First-principles data

optB88-vdW run on Au₂CoSn (P4/mmm, #123) finished: DOS within ~0.2 eV of EF = 1.295 states/eV per atom, average Fermi velocity = 2.509 10⁵ m/s, degree of spin polarisation around EF = -72.31 %, maximum site-projected spin moment = 1.500 μ_B
HSE06 run on SrPb₂SnTe₃S (Pm, #6) finished: calculated min. direct gap = 1.327 eV, hole effective mass (harmonic mean over directions) = 0.154 m_e
PBEsol run on ZnGa₂S₂TeSe (P1, #1), uniaxial strain ε = +1.6% along [001] finished: calculated min. direct gap = 1.452 eV
OFR2 run on Ti₂ZrRuN₄ (P6̄m2, #187), pressure: 6 GPa finished: DOS within ~0.2 eV of EF = 0.696 states/eV per atom
r2SCAN run on Ti₂Ag (Cmmm, #65) finished: DOS within ~0.4 eV of EF = 0.908 states/eV per atom, degree of spin polarisation around EF = 20.73 %, maximum site-projected spin moment = 1.076 μ_B
SevenNet-0 (machine-learned potential) run on Ir₄CoAl₅ (P4/mmm, #123), biaxial ε∥ = -1.2%, (001) plane finished: volume per atom = 13 Å³/atom
HSE06 run on LaYTa2O8 (P2), +1.2% shear strain between [010] and [001] finished: calculated min. direct gap = 5.832 eV, strain energy Es = 0.352 meV/atom, shear stress component = 0.737 GPa
vdW-DF3-opt1 run on AgCuO₂ (P2₁/c, #14), [100], [010] shear strain component = +3.6% finished: strain energy Es = 2.067 meV/atom, shear stress component = 1.571 GPa